First-principles data

According to DFT-r2SCAN, Zr2V4Co3N3 in C2/c has a calculated energy band gap of 0.00 eV. At the DFT-r2SCAN level, SrNiGe2 in R-3m shows a calculated energy band gap of 0.00 eV.